Calculated properties

GaPt2Hf2Sb (space group I-42d) by r2SCAN -> compression modulus 153 GPa